First-principles data

According to r2SCAN molecular dynamics, one impact of a neutral 15 eV Ar atom on fluorinated monoclinic HfO2(-111) at a coverage of 18.3 F nm⁻² (incident along the normal, aimed at a point 0.1 Å from the highest Hf atom, on a line that passes 0.54 Å from F 1.8 Å above the top and 0.10 Å from Hf at the top, slab at 0 K) (remark: the total energy wasn't well conserved; one trajectory, not a mean) has a max. recoil KE of any O slab atom of 0.37 eV, a max. recoil KE of any Hf slab atom of 0.73 eV and a max. recoil KE of any F slab atom of 8.23 eV.